Task: estimate the r2SCAN ΔSCF on r2SCAN+rVV10 geometries result for a Ti atom (in Cl3Ti; bonded to 3 Cl, and to 2 Ge of the surface) of the adsorbed product of the step TiCl4 → TiCl3* + Cl* on bare Ge(100), with buckled dimers (p(2×2)) (coverage 0.78 per nm²) (remark: not checked against measurements; the product may have lower forms; less sure for a transition metal in a compound).
Answer: initial-state part of the Ti 2p3/2 shift (relative to Ti bonded to 4 Cl in gaseous TiCl4) -1.05 eV